Simulation summary

crystal & symmetry & system & functional & result \\
\hline
ScSrTe$_{4}$Y & No. 10 & biaxial ε$_{∥}$ = +0.8%, (001) plane & PET-OMAD-S (machine-learned potential) & energy relative to the unstrained cell 0.833 meV/atom; mean in-plane stress, positive in tension 0.479 GPa \\
wurtzite aluminium arsenide & - & +1.2% uniaxial deformation along [0001] & GFN1-xTB (tight binding) & energy relative to the unstrained cell 1.123 meV/atom; uniaxial stress, positive in tension 1.379 GPa \\
Cu2ZnZrSe4 & I-42m & +1.5% shear strain between [001] and [100] & DFT-LDA & energy relative to the unstrained cell 0.173 meV/atom; shear stress 0.167 GPa \\
As$_{4}$Au$_{2}$Ba$_{3}$Zn$_{2}$ & No. 164 & +3% uniaxial deformation along [1$\bar{1}$00] & r2SCAN meta-GGA & energy relative to the unstrained cell 6.098 meV/atom; uniaxial stress, positive in tension 2.517 GPa \\